crystal; functional; valence offset (film less substrate) [eV]; conduction offset (film less substrate) [eV]
P41212 SiO2(001) on Pca21 HfO2(100); r²SCAN+rVV10 with HSE06 band edges; -0.91; 0.60
GaO2H(100) [Pnma] on a SnO2(110) [P4_2/mnm] substrate; r²SCAN+rVV10 with HSE06 band edges; 0.00; 2.68